DFT results

Within r2SCAN meta-GGA, orthorhombic AlIn₅P₃Sb₃ (No. 38) (+0.8% uniaxial strain along [010]) is found to have a longest distance from P to its first shell of neighbours of 2.974 Å and a mean transverse strain of -0.176 %.
Within HSE06+D3, POCl3 (Pmn21) (at 3 GPa) is found to have a longest distance from P to its first shell of neighbours of 1.452 Å and a change in volume of -23.02 %.